Simulation summary

We ran r²SCAN with HSE06 band edges on a film of YRh2 on SiGe(100) (remark: this method failed its lab check) and found that its ΦBn is 0.37 eV and its ΦBp is 0.67 eV.

We ran r²SCAN with HSE06 band edges on a film of Ir on β-Ga2O3(100) (remark: this method failed its lab check) and found that its ΦBn is 0.61 eV and its ΦBp is 3.57 eV. Experimentally, Ir on Ga2O3 (β) has a Schottky barrier for electrons of 1.29 eV (n-type, e-beam evaporated contact, ideality factor 1.45, I-V).